Calculated properties

- SnSi7 (P-4m2), -1.2% biaxial strain in the (001) plane: GGA-PBEsol lowest q = 0 optical phonon frequency ν_opt (minus sign if imaginary) 69.65 cm-1, orientation-averaged phonon thermal conductivity at 300 K 34.45 W/m·K, κph(300 K) perpendicular to the c axis 40.82 W/m·K, lattice thermal conductivity κL along c at 300 K 21.70 W/m·K, orientation-averaged phonon thermal conductivity at 300 K for isotopically pure material 37.04 W/m·K
- BaLa2Hg3 (P4/mmm), on the lattice of CaLa2Hg3: GGA-PBEsol lowest q = 0 optical phonon frequency ν_opt (minus sign if imaginary) 44.99 cm-1
- PbHgCs2Se4 (I-4, no. 82): PET-OMAD-S (machine-learned potential) lowest q = 0 optical phonon frequency ν_opt (minus sign if imaginary) 20.57 cm-1
- Cd2Zn2S3Se (R3m): GGA-PBEsol lowest q = 0 optical phonon frequency ν_opt (minus sign if imaginary) 35.04 cm-1
- Ru2Ni (I4/mmm): MACE-MPA-0 (machine-learned potential) lowest q = 0 optical phonon frequency ν_opt (minus sign if imaginary) 148.6 cm-1
- NaH2I (P2_1/m, no. 11): rVV10 lowest q = 0 optical phonon frequency ν_opt (minus sign if imaginary) -90.94 cm-1
- Ga3AlAg6Sr2 (P-6m2, no. 187): r2SCAN meta-GGA lowest q = 0 optical phonon frequency ν_opt (minus sign if imaginary) 57.45 cm-1
- AuCs5O2Se (P4/mmm, no. 123): DFT-LDA lowest q = 0 optical phonon frequency ν_opt (minus sign if imaginary) 19.16 cm-1
- GaPd3Mg2 (P-3m1, no. 164): GGA-PBEsol lowest q = 0 optical phonon frequency ν_opt (minus sign if imaginary) 98.90 cm-1
- Hf2N2O (C2/m, no. 12): HSE06 hybrid DFT lowest q = 0 optical phonon frequency ν_opt (minus sign if imaginary) 100.0 cm-1
- Ag5YBa2S6 (C2/m, no. 12), biaxially strained by +0.5% in the (010) plane: GGA-PBEsol lowest q = 0 optical phonon frequency ν_opt (minus sign if imaginary) 36.18 cm-1, ⟨ε∞⟩ 7.719, polarization-averaged long-wavelength refractive index 2.778
- BeNaAs (P4/nmm, no. 129): PET-OMat-S (machine-learned potential) lowest q = 0 optical phonon frequency ν_opt (minus sign if imaginary) 100.6 cm-1
- Sn2CdPbSe4 (P2/m, no. 10), +1.5% [100] uniaxial strain: GAM lowest q = 0 optical phonon frequency ν_opt (minus sign if imaginary) -63.88 cm-1
- Al2MgTe4 (I422, no. 97): GGA-PBEsol lowest q = 0 optical phonon frequency ν_opt (minus sign if imaginary) -97.86 cm-1
- Ga2Na2OSe3 (C2, no. 5): GGA-PBEsol lowest q = 0 optical phonon frequency ν_opt (minus sign if imaginary) 60.47 cm-1, ⟨ε∞⟩ 5.332, polarization-averaged long-wavelength refractive index 2.309
- Na4H2O2BrCl (Pm), -3% uniaxial strain along [010], other dimensions held: r2SCAN meta-GGA lowest q = 0 optical phonon frequency ν_opt (minus sign if imaginary) 66.59 cm-1
- Cu2Rh4Zr5Hf (I4mm, no. 107): PET-OMat-S (machine-learned potential) lowest q = 0 optical phonon frequency ν_opt (minus sign if imaginary) -33.89 cm-1
- ZrHfSe2Te2 (Cm, no. 8), biaxially strained by +1.5% in the (100) plane: r2SCAN+D3(BJ) lowest q = 0 optical phonon frequency ν_opt (minus sign if imaginary) 60.49 cm-1
- 2H-WTe2 (P63/mmc), +1.6% biaxial strain in the (0001) plane: rVV10 lowest q = 0 optical phonon frequency ν_opt (minus sign if imaginary) 20.68 cm-1
- δ′-NbN (P63/mmc): HSE12 lowest q = 0 optical phonon frequency ν_opt (minus sign if imaginary) 183.0 cm-1
- Nb4TiTaSi4 (P4/m, no. 83), under biaxial strain of +1% in the (001) plane, other dimensions fixed: r2SCAN meta-GGA lowest q = 0 optical phonon frequency ν_opt (minus sign if imaginary) 103.3 cm-1
- Al2InScN4 (P-4m2, no. 115): PET-OMat-S+D3(BJ) (machine-learned potential) lowest q = 0 optical phonon frequency ν_opt (minus sign if imaginary) 117.2 cm-1, orientation-averaged phonon thermal conductivity at 300 K 61.23 W/m·K, κph(300 K) perpendicular to the c axis 79.30 W/m·K, lattice thermal conductivity κL along c at 300 K 25.10 W/m·K, orientation-averaged phonon thermal conductivity at 300 K for isotopically pure material 61.46 W/m·K
- 2H-elemental silver, [0001], [11-20] shear strain component = +6.75%: DFT-LDA lowest q = 0 optical phonon frequency ν_opt (minus sign if imaginary) 64.29 cm-1
- L10 PdNi: GGA-PBEsol lowest q = 0 optical phonon frequency ν_opt (minus sign if imaginary) 193.5 cm-1
- InAlS2 (C2/c): PET-OMAD-S (machine-learned potential) lowest q = 0 optical phonon frequency ν_opt (minus sign if imaginary) 27.50 cm-1
- Zr4CN (Cmmm), -1% biaxial strain in the (010) plane: PET-OMAD-S (machine-learned potential) lowest q = 0 optical phonon frequency ν_opt (minus sign if imaginary) -97.31 cm-1
- MgBe2SeS2 (Cc), -1.2% uniaxial strain along [001]: HSE06 hybrid DFT lowest q = 0 optical phonon frequency ν_opt (minus sign if imaginary) 93.94 cm-1
- ordered ZnS0.8Se0.2 (R3m, no. 160): HSE06 hybrid DFT lowest q = 0 optical phonon frequency ν_opt (minus sign if imaginary) 44.51 cm-1
- AgCu2I4 (P-42m), +1.2% biaxial strain in the (001) plane: GFN1-xTB (tight binding) lowest q = 0 optical phonon frequency ν_opt (minus sign if imaginary) 45.05 cm-1
- MoAs (P4/nmm), on the lattice of MoSi: PET-OMAD-S (machine-learned potential) lowest q = 0 optical phonon frequency ν_opt (minus sign if imaginary) 159.8 cm-1
- K3ClBr2 (P-3m1, no. 164): MACE-MPA-0 (machine-learned potential) lowest q = 0 optical phonon frequency ν_opt (minus sign if imaginary) 51.90 cm-1
- ZnCd5S5Se (P3m1, no. 156): GGA-PBEsol lowest q = 0 optical phonon frequency ν_opt (minus sign if imaginary) 25.67 cm-1